Simulation summary

## Cu5Au2Pd4 in C2/m, (001) surface, d_slab = 11.6 Å
GGA-PBEsol results
work function: 4.80 eV

## Ni3Sn2Sb in Cmcm, (100) surface, 5.9 Å film
r²SCAN results
work function: 4.49 eV

## AlGa2N2As in Imm2, (100) surface, d_slab = 5.1 Å
r²SCAN results
work function: 4.19 eV

## Mg2Pd3As2 in C2/m, (010) surface, 9.2 Å film
mTASK results
work function: 3.78 eV

## Sn2Pd4YMg in R-3m, (10-10) surface, d_slab = 6.7 Å
HSE results
work function: 3.82 eV

## PdRhBaSb2, film, in (100) orientation,, roughly 9 angstroms thick, using the ordered phase's crystallographic axes, outermost rhodium atoms replaced by nickel
HSE results
work function: 3.91 eV

## VHfGe in P4/nmm, (001) surface, d_slab = 14.4 Å
WC results
work function: 2.99 eV

## TaHf2Si2, film, in (100) orientation,, roughly 14 angstroms thick, using the ordered phase's crystallographic axes, outermost hafnium atoms replaced by niobium
HSE results
work function: 4.28 eV

## AlAg2BaSe4 in I222, (001) surface, d_slab = 12.0 Å
r²SCAN results
work function: 5.76 eV

## In3Ag7 in C2/m, (100) surface, d_slab = 14.6 Å
r²SCAN results
work function: 4.21 eV

## NbTi in I4/mmm, (110) surface, d_slab = 11.4 Å
vdW-DF2 results
work function: 3.89 eV

## ZnNiRhV in P4mm, (110) surface, d_slab = 7.7 Å
GGA-PBEsol results
work function: 4.87 eV

## ZnAg2Sc in Cmcm, (110) surface, d_slab = 10.2 Å
r²SCAN results
work function: 3.73 eV

## SnWS4 in Pmmn, two-dimensional crystal, 4-layer-thick film
HSE results
work function: 6.17 eV

## Co2Cu5 in R-3m, (11-20) surface, 3.7 Å film
r²SCAN results
work function: 4.39 eV

## Al3CuRh2 in P4/mmm, (101) surface, d_slab = 11.2 Å
HSE results
work function: 4.04 eV

## PdRhAs, film, in (10-10) orientation,, roughly 11 angstroms thick, using the ordered phase's crystallographic axes, outermost palladium atoms replaced by platinum
r²SCAN results
work function: 5.07 eV

## zinc indium sulfide, two-dimensional crystal
r²SCAN results
remark: doubtful
work function: 6.77 eV

## Cu2Y3 in Cmmm, (100) surface, d_slab = 8.9 Å
DFT-LDA results
work function: 3.40 eV

## InAuPd3 in Cmcm, (100) surface, d_slab = 9.2 Å
DFT-LDA results
work function: 5.15 eV

## CaGe3, film, in (101) orientation,, approximately 13 Å thick, with Sn on the outermost Ge sites
GGA-PBEsol results
work function: 4.05 eV

## WTi4Ge3 in I4/mcm, (101) surface, d_slab = 11.3 Å
optB88-vdW results
work function: 4.12 eV

## VW4Si3 in I4/mcm, (100) surface, 9.6 Å film
rev-vdW-DF2 results
work function: 4.94 eV

## Sc2BiTe in R-3m, (11-20) surface, 6.2 Å film
GGA-PBEsol results
work function: 3.74 eV